First-principles data

GdAsP4 [P21/m] by time-dependent LDA -> position of the main maximum of −Im(1/ε) in TD-DFT 17.7 eV
MnCs2Cl6 [Fm-3m] by time-dependent LDA -> position of the main maximum of −Im(1/ε) in TD-DFT 22.9 eV
Co8S9Cl60 [P3] by time-dependent r2SCAN -> position of the main maximum of −Im(1/ε) in TD-DFT 22.2 eV
W9Al2Si [P42/mmc] by time-dependent r2SCAN -> position of the main maximum of −Im(1/ε) in TD-DFT 23.6 eV
V2BC [Cmcm] by time-dependent LDA -> position of the main maximum of −Im(1/ε) in TD-DFT 25.3 eV
cubic MoC [Fm-3m] by time-dependent LDA -> position of the main maximum of −Im(1/ε) in TD-DFT 27.1 eV
BPS4 [I222] by time-dependent LDA -> position of the main maximum of −Im(1/ε) in TD-DFT 19.9 eV
Rh6USi4 [P-6m2] by time-dependent LDA -> position of the main maximum of −Im(1/ε) in TD-DFT 25.2 eV
AlBeRe3Si4 [I4mm] by time-dependent LDA -> position of the main maximum of −Im(1/ε) in TD-DFT 22.4 eV
AlMoB4 [P6/mmm] by time-dependent LDA -> position of the main maximum of −Im(1/ε) in TD-DFT 24.3 eV
BaP4S [P21/m] by time-dependent LDA -> position of the main maximum of −Im(1/ε) in TD-DFT 19.6 eV
Ir7Tc2C [P3m1] by time-dependent r2SCAN -> position of the main maximum of −Im(1/ε) in TD-DFT 33.2 eV